Calculated properties

PW91 run on InCu3O2 [#166], Hg_{In} center, substituted fraction x = 1/4 (remark: doubtful: it includes the strain energy of another functional's geometry) finished: substitution energy = 0.08 eV
PET-OMAD-S (machine-learned potential) run on Ge3Si5 [#25], P_{Ge} center (site 2 of 2), doped at 1 in 12, biaxially strained by +1.5% in the (001) plane finished: substitution energy = 0.15 eV
PET-OMat-S+D3(BJ) (machine-learned potential) run on InGaSeTe [#156], Si_{Ga} center (next to 1 In and 3 Te), substituted fraction x = 1/8 finished: substitution energy = 1.11 eV
PET-OMAD-S (machine-learned potential) run on InGaAl3As5 [#160], Ge_{Al} center (site 3 of 3), substituted fraction x = 1/12 finished: substitution energy = 1.12 eV
DFT (PBEsol) run on HfZrTiN3 [P3m1], V substituting for Zr, 1 in 4 finished: substitution energy = 1.84 eV
rSCAN run on YRh2Si2 [#139], Co_{Rh} center, substituted fraction x = 1/10 (remark: doubtful: it includes the strain energy of another functional's geometry) finished: substitution energy = 1.11 eV
DFT (PBE) run on GaAl4N5 [#160], In_{Ga} center, substituted fraction x = 1/4 (remark: doubtful: it includes the strain energy of another functional's geometry) finished: substitution energy = 1.99 eV
optB88-vdW run on WMo3S8 [#25], Bi_{Mo} center (site 2 of 3), substituted fraction x = 1/6 finished: substitution energy = 6.36 eV